Simulation summary

crystal & symmetry & case & theory & remark & result \\
\hline
Ru2ZrN & Cmmm & - & PBEsol & - & volume 13.7 Å³ per atom \\
BaSrMg₄In₂Ga₂ & No. 38 & - & r2SCAN+rVV10+SOC & - & density of states within about 0.2 eV of the Fermi energy 0.482 states/eV per atom \\
TaWMo₂N₄ & No. 164 & - & LDA & - & volume 9.9 Å³ per atom \\
arsenopyrite-type IrN₂ & - & biaxially strained by +1.2% in the (010) plane & CHGNet 0.3.0 (machine-learned potential) & doubtful & strain energy E_s 4.050 meV per atom; avg. in-plane stress (+ = tension) 6.515 GPa \\